First-principles data

- Sc5GaN6 [Pm], neutral N vacancy (site 5 of 6), cell size N_atoms = 24: PBEsol calculated widest gap near the Fermi level 0.675 eV, calculated gap between filled and empty levels 0.000 eV
- Sn (tin) [P63/mmc], (0001)-oriented surface, 3.8 Å thick hydrogen-passivated film: PBEsol calculated band gap 0.65 eV [lab value: bulk Sn (α, Fd-3m): band gap 0.0 eV (0 K)]